Calculated properties

Q: What does LAK + Boltzmann transport with a constant mean free path give for L12 Pt3Zn [Pm-3m] (r2SCAN structure) (remark: not checked against measurements)?
A: The three-axis average of the transverse orbital MR at a field-mean free path product of 100 T nm is 0.91 %, the three-axis average of the transverse orbital MR at a field-mean free path product of 1000 T nm is 34 %, the orbital LMR at B × MFP = 100 T nm (mean of three axes) is 0.40 % and the orbital LMR at B × MFP = 1000 T nm (mean of three axes) is 11 %.